Computed values

- TeSe2O6 (P-3, #147): r2SCAN+rVV10 crystal density 4.63 g cm⁻³, cohesive energy 3.56 eV/atom